First-principles data

compound  space group  system  theory  Mg magnetic moment [Bohr magnetons]  relaxation volume [Å³]  shortest Mg-Zr interatomic distance [Å]
zirconium  P63/mmc, no. 194  substitutional Mg dopant (Mg_Zr)  r2SCAN  0  -2.9  3.18